DFT results

a shorted capacitor of polar (Pca21) Hf0.5Zr0.5O2 (001) between Mo(110) electrodes (10 cation planes thick, ordered alloy, bcc Mo strained to fit the film, abrupt single-domain model, polarization counted from cubic fluorite, at the interface that the polarization points toward) was studied in r2SCAN+rVV10 (remark: not checked against measurements; the film reconstructed here), where its N_contacts/A for Zr(film)–Mo(electrode) equals 13.9 per nm², its shortest distance from a film zirconium atom to an electrode molybdenum atom equals 2.80 Å and its interatomic distance averaged over Zr(film)···Mo(electrode) contacts equals 3.18 Å.